Formula  Symmetry  System  Method  Remark  Result  measured
tetragonal Ga2 S2 Te1  I4₁md  (100) slab, slab thickness = 14.5 Å  DFT (PBE)  -  calculated band-gap energy 1.8 eV  -
cubic Ga1 In3 P4  P-43m  -  DFT (PBEsol)  -  mixing energy relative to InP and GaP in the F-43m structure 15.92 meV/atom  -
trigonal Al1 Ge2 S5 Sb1  P3m1  -  DFT-LDA  -  calculated band-gap energy 0.4 eV  -
rutile germanium oxide  P4₂/mnm  (001) slab, slab thickness = 5.8 Å  PBEsol+D3(BJ)  doubtful: it includes the strain energy of another functional's geometry  surface energy γ 1.7 J m-2  -
trigonal Cd1 Mg1 Te2  P3m1  (11-20) slab, slab thickness = 9.2 Å  PBE+D4  -  conduction band minimum below the vacuum level 3.5 eV  -
monoclinic Br1 Mo2 S7 Zr2  Pm  dopants close together  PBE+D3(BJ)  doubtful  near-Fermi-level density of states (DOS, window half-width ≈ 0.4 eV) 0.326 states/eV per atom  -
cubic nickel  Fm-3m  (111) slab, slab thickness = 10.0 Å  WC  -  calculated band-gap energy 0.0 eV  bulk Ni (Fm-3m): band gap 0 eV (a metal, no gap)
monoclinic Fe3 Ni2 Pt1  C2/m  -  DFT (PBE)  -  average distance from Ni to its 12 nearest neighbors 2.587 Å; average distance from Pt to its 12 nearest neighbors 2.596 Å  -
orthorhombic OsB2  Pmmn  Pt substituting for Os, 1 in 8  r2SCAN meta-GGA  -  near-Fermi-level density of states (DOS, window half-width ≈ 0.4 eV) 0.253 states/eV per atom  -
molybdic oxide-II  P2₁/m  two-dimensional crystal, N = 2 layers  rev-vdW-DF2  -  conduction band minimum below the vacuum level 7.0 eV  MoO3 (Pnma): electron affinity 6.4 eV
delafossite YCuO₂  R-3m  (11-20) slab, slab thickness = 7.0 Å  revPBE  -  ionization potential 3.8 eV  -
trigonal Ga2 In1 N3  P3m1  Cd at the In position (Cd_In) (site 2 of 2), site fraction 1/6  DFT (PBEsol)  -  a-axis lattice constant 3.278 Å; c-axis length 16.33 Å; ⟨dNN⟩ (dopant site, 4-fold coordination) 2.179 Å; volumetric strain based on volume per atom -0.239 %  -